First-principles data

According to ωB97X-D3(BJ), gaseous Cr(OAc)3⁻ (quintet, anion of: tris(acetato)chromium) has a shortest centre–ligand Cr–O bond distance of 2.033 Å, a longest center-to-ligand Cr–O distance of 2.638 Å, a smallest O–Cr–O bond angle of 55 ° and a maximum O-Cr-O angle of 163 °.